Calculated properties

Crystal	Space group	Functional	Result
lanthanum diselenide (LaSe2)	P2_1/c, monoclinic	DFT-r2SCAN	shear modulus μ 36 GPa; elastic modulus 91 GPa
Ag2HgS4Si	Pmn2_1, orthorhombic	r2SCAN+rVV10	D_calc 5.40 g/cm3; E_hull (compound itself excluded from the hull) -6 meV/atom; crystal binding energy relative to isolated atoms 3.44 eV per atom